Simulation summary

## m-hafnium oxide, magnesium-sulfur pair (Mg_Hf–S_O), in its lowest form at each charge
r²SCAN results
remark: not checked against measurements
lowest eigenvalue of the elastic dipole tensor in charge state +2, with the Fermi level at the VBM (positive for lattice expansion): 4.7 eV
middle of the three eigenvalues of the elastic dipole P, charge state q = +2, Fermi level pinned at the VBM, P > 0 for expansion: 13.4 eV
P_max(q = +2, EF = E_VBM), largest eigenvalue of the elastic dipole tensor (positive = expansion): 14.3 eV

## 4H-silicon carbide in P6_3mc, No. 186, sulfur-carbon pair (S_C–C_i), in its lowest form at each charge
r²SCAN results
remark: not checked against measurements
lowest eigenvalue of the elastic dipole tensor in charge state +1, with the Fermi level at the VBM (positive for lattice expansion): 12.3 eV
middle of the three eigenvalues of the elastic dipole P, charge state q = +1, Fermi level pinned at the VBM, P > 0 for expansion: 25.1 eV
P_max(q = +1, EF = E_VBM), largest eigenvalue of the elastic dipole tensor (positive = expansion): 53.6 eV

## cubic diamond (carbon), tin-hydrogen pair (Sn_C–H_i), in its lowest form at each charge
HSE06 results
remark: the pair may not be bound
lowest eigenvalue of the elastic dipole tensor in charge state -1, with the Fermi level at the VBM (positive for lattice expansion): 42.9 eV
middle of the three eigenvalues of the elastic dipole P, charge state q = -1, Fermi level pinned at the VBM, P > 0 for expansion: 56.3 eV
P_max(q = -1, EF = E_VBM), largest eigenvalue of the elastic dipole tensor (positive = expansion): 90.4 eV

## ZrSiO4 in I41/amd, P on Si's site next to P on Si's site, in its lowest form at each charge
DD-r²SCAN results
remark: the pair may not be bound; not checked against measurements
lowest eigenvalue of the elastic dipole tensor in charge state -2, with the Fermi level at the VBM (positive for lattice expansion): 10.2 eV
middle of the three eigenvalues of the elastic dipole P, charge state q = -2, Fermi level pinned at the VBM, P > 0 for expansion: 12.6 eV
P_max(q = -2, EF = E_VBM), largest eigenvalue of the elastic dipole tensor (positive = expansion): 28.5 eV